At the r²SCAN level, PtCs2H4 (P42/mnm, #136) shows a per-atom electron population of the occupied Cs(5p) states of 6.0, an occupied Cs 5p band center relative to the valence band maximum of -7.53 eV, a per-atom electron population of the occupied Pt(5d) states of 9.1, an occupied Pt 5d band center relative to the valence band maximum of -0.85 eV, a per-atom electron population of the occupied H(1s) states of 1.3 and an occupied H 1s band center relative to the valence band maximum of -1.92 eV.